Computed values

DFT (r2SCAN) run on Ag1 Pd1 Sc1 (Cmcm, orthorhombic), shear strain of +4.5% between the [010] and [100] directions finished: lowest optical phonon at the zone centre (negative if imaginary) = 58.30 cm⁻¹
r²SCAN+D3(BJ) run on chalcopyrite-type CuPN2 finished: lowest optical phonon at the zone centre (negative if imaginary) = 120.5 cm⁻¹, mean electronic relative permittivity = 6.072, long-wavelength refractive index (mean over directions) = 2.464, birefringence (extraordinary less ordinary index) = -0.031
DFT (r2SCAN) run on Ba2Rh2Zn (R-3m), -2.4% biaxial strain in the (0001) plane finished: lowest optical phonon at the zone centre (negative if imaginary) = 20.28 cm⁻¹
DFT (r2SCAN) run on Cl2 P1 Zn2 (C2/m, monoclinic) finished: lowest optical phonon at the zone centre (negative if imaginary) = -67.35 cm⁻¹, mean electronic relative permittivity = 4.997, long-wavelength refractive index (mean over directions) = 2.235
PET-OMat-S (machine-learned potential) run on Co1 Mo3 Rh2 (P-6m2, hexagonal), under 2 GPa finished: lowest optical phonon at the zone centre (negative if imaginary) = 69.99 cm⁻¹
SevenNet-l3i5+D3(BJ) (machine-learned potential) run on As4 Be1 Ge2 Zn1 (I-4, tetragonal), uniaxially strained by +1% along [110], zero transverse strain finished: lowest optical phonon at the zone centre (negative if imaginary) = 71.20 cm⁻¹
DFT (PBEsol) run on C1 Cu1 N1 Te1 (R3m, rhombohedral) finished: lowest optical phonon at the zone centre (negative if imaginary) = 114.3 cm⁻¹, mean electronic relative permittivity = 5.466, long-wavelength refractive index (mean over directions) = 2.338
DFT (r2SCAN) run on L10 VIr, shear strain of +3.6% between the [110] and [001] directions finished: lowest optical phonon at the zone centre (negative if imaginary) = 165.3 cm⁻¹
DFT (PBEsol) run on Ag1 Cu2 Pt1 (P4mm, tetragonal) finished: lowest optical phonon at the zone centre (negative if imaginary) = 100.8 cm⁻¹
SevenNet-l3i5 (machine-learned potential) run on Hf1 Mg1 N2 (R-3m, rhombohedral), under 10 GPa finished: lowest optical phonon at the zone centre (negative if imaginary) = 180.1 cm⁻¹
r²SCAN+D3(BJ) run on Mo1 S4 Zr1 (Pmmn, orthorhombic) finished: lowest optical phonon at the zone centre (negative if imaginary) = 25.41 cm⁻¹
DFT (PBEsol) run on Ga2 In1 Si1 (Pmmm, orthorhombic) finished: lowest optical phonon at the zone centre (negative if imaginary) = 27.30 cm⁻¹
hybrid DFT (HSE06) run on C1 La1 N2 O2 Y1 (P3m1, trigonal) finished: lowest optical phonon at the zone centre (negative if imaginary) = 107.6 cm⁻¹
DFT (r2SCAN) run on Cu3Au-type Pt3Cd, fixed Pt3In cell finished: lowest optical phonon at the zone centre (negative if imaginary) = 109.0 cm⁻¹, electron-phonon coupling constant λ = 0.488, electrons' mean free path at 300 K = 6.379 nm
DFT (r2SCAN) run on As1 Bi1 Lu2 O8 (C2, monoclinic), (001)-plane biaxial strain: +1.2% (remark: doubtful: the cells may differ in a second way, such as a distortion that only some of them made, so their differences needn't come from the stated change) finished: lowest optical phonon at the zone centre (negative if imaginary) = 70.36 cm⁻¹, mean electronic relative permittivity = 4.609
DFT (r2SCAN) run on Cr1 Mn2 Ni1 (P4/mmm, tetragonal), uniaxially strained by +1.5% along [100], zero transverse strain (remark: doubtful) finished: lowest optical phonon at the zone centre (negative if imaginary) = 172.5 cm⁻¹
hybrid DFT (HSE06) run on Al1 C1 Nb2 (R-3m, rhombohedral), (0001)-plane biaxial strain: +1.5% finished: lowest optical phonon at the zone centre (negative if imaginary) = 170.4 cm⁻¹
PET-OMat-S+D3(BJ) (machine-learned potential) run on CrSiTe3 (R-3) finished: lowest optical phonon at the zone centre (negative if imaginary) = 82.48 cm⁻¹
DFT (PBEsol) run on Nb2N (R-3m) finished: lowest optical phonon at the zone centre (negative if imaginary) = 158.4 cm⁻¹
SevenNet-0 (machine-learned potential) run on Li2 Se3 Si1 (Imm2, orthorhombic) finished: lowest optical phonon at the zone centre (negative if imaginary) = 51.07 cm⁻¹
DFT (r2SCAN) run on MgZn4S3Se2 (R3m), +3.6% uniaxial strain along [1-100], other dimensions held finished: lowest optical phonon at the zone centre (negative if imaginary) = 40.82 cm⁻¹
PET-OMAD-S (machine-learned potential) run on B3 In2 P5 (Imm2, orthorhombic) finished: lowest optical phonon at the zone centre (negative if imaginary) = 49.85 cm⁻¹
DFT (r2SCAN) run on Cd1 Cu2 Ge1 S2 Se2 (C2, monoclinic) finished: lowest optical phonon at the zone centre (negative if imaginary) = 53.74 cm⁻¹
PET-OMat-S+D3(BJ) (machine-learned potential) run on InGaSSe2 (R3m) finished: lowest optical phonon at the zone centre (negative if imaginary) = 33.84 cm⁻¹
MACE-MPA-0 (machine-learned potential) run on Al2 Ti1 (Cmmm, orthorhombic), shear strain of +4.5% between the [100] and [001] directions finished: lowest optical phonon at the zone centre (negative if imaginary) = 194.9 cm⁻¹
DFT-LDA run on PbTa2O6 (P4/mmm) finished: lowest optical phonon at the zone centre (negative if imaginary) = -37.51 cm⁻¹, mean electronic relative permittivity = 6.059, long-wavelength refractive index (mean over directions) = 2.462, birefringence (extraordinary less ordinary index) = -0.071
PET-OMat-S (machine-learned potential) run on Co1 In1 Sc2 (P4/mmm, tetragonal), (100)-plane biaxial strain: -1% finished: lowest optical phonon at the zone centre (negative if imaginary) = 107.5 cm⁻¹
hybrid DFT (HSE06) run on Ca1 F6 Mg1 Rb2 (Fm-3m, cubic) finished: lowest optical phonon at the zone centre (negative if imaginary) = 80.40 cm⁻¹
DFT (r2SCAN) run on Ag2CuSiSSe3 (Cm), on the lattice of Ag2CdSiSSe3 finished: lowest optical phonon at the zone centre (negative if imaginary) = 47.50 cm⁻¹
SevenNet-0 (machine-learned potential) run on Al1 Cd1 Cu1 S3 (Cm, monoclinic) finished: lowest optical phonon at the zone centre (negative if imaginary) = 62.10 cm⁻¹
DFT (PBEsol) run on B1 Ca1 Pd3 (P4mm, tetragonal) finished: lowest optical phonon at the zone centre (negative if imaginary) = 114.4 cm⁻¹
DFT-LDA run on Au1 La1 O1 S1 (Cmme, orthorhombic) finished: lowest optical phonon at the zone centre (negative if imaginary) = 39.41 cm⁻¹